With a mean-field microkinetic model on r²SCAN+rVV10//rev-vdW-DF2 (worse than guessing on published processes), we obtain for the Rh(EtCp)(chd)/purge/H2O/purge sequence for thermal Rh ALD on Rh(100) (doses: 10 Pa for 2 s then 100 Pa for 10 s, with 5 s purges, chd: 1,3-cyclohexadiene) (remark: this model missed its lab check; the model has no sink for the precursor's carbon, so any that stays limits growth; saturation is unsure, as dense layers rebuild the surface; self-limited growth) a net areal density of Rh atoms added per cycle at 300 °C of 1.5 atoms/nm² and a net areal density of Rh atoms added per cycle at 400 °C of 2.4 atoms/nm².